{"formula": "an adatom of K on free-standing monolayer 2H-WS2", "xc": "HSE06", "remark": "depends on the cell's size; not checked against measurements", "formation energy when neutral (from bcc K) [eV]": -0.37}
{"formula": "W-site Zr paired with a neighbouring Se vacancy in free-standing ML 2H-WSe2", "xc": "HSE06", "remark": "not checked against measurements", "formation energy when neutral (from hcp Zr, bcc W and solid Se) [eV]": 1.72}
{"formula": "P_Se defect in a free-standing 1T-PtSe2 monolayer", "xc": "rev-vdW-DF2", "remark": "not checked against measurements", "formation energy when neutral (from black P and solid Se) [eV]": 0.83}
{"formula": "N adatom on free-standing phosphorene", "xc": "r²SCAN+rVV10", "remark": "the same atoms are lower as another defect; not checked against measurements", "formation energy when neutral (from N2 gas) [eV]": 1.42}